Simulation summary

| compound | space group | case | theory | lowest optical phonon at the zone centre (negative if imaginary) [cm⁻¹] |
|---|---|---|---|---|
| rhombohedral C1 N6 Ti7 | R-3m | - | PET-OMat-S (machine-learned potential) | 101.8 |
| In3Ga2AlSb6 | C222 | - | PET-OMAD-S (machine-learned potential) | 44.42 |
| trigonal Na-Li-Bi compound NaLi5Bi2 | P3m1 | - | DFT (r2SCAN) | 39.48 |
| In2PSb | C222 | - | PET-OMat-S (machine-learned potential) | 23.21 |
| L12 Pd3Fe | Pm-3m | - | DFT (PBE) | 125.4 |
| tetragonal Li-Au-Cd compound LiAu6Cd | P4/mmm | - | DFT (PBEsol) | 57.91 |
| orthorhombic magnesium zinc oxide (MgZnO2) | Pmn21 | uniaxial strain ε = -1% along [010] | revPBE+D3 | 91.79 |
| tetragonal tin hafnium titanium oxide (Sn2HfTiO6) | I4mm | keeping the Ge2HfTiO6 lattice | DFT (r2SCAN) | -85.18 |
| 2H β-gallium monoselenide | - | - | r2SCAN+D4 | 17.39 |
| trigonal mercury(II) telluride | P3221 | (0001)-plane biaxial strain: +1.5% | PBE+D3 | 24.51 |
| cubic perovskite potassium trifluoromagnesate | Pm-3m | (110)-plane biaxial strain: -1% | SevenNet-l3i5+D3(BJ) (machine-learned potential) | 149.2 |
| hexagonal calcium gallium phosphide (CaGa2P2) | P63/mmc | (0001)-plane biaxial strain: +0.8% | DFT (PBE) | 55.96 |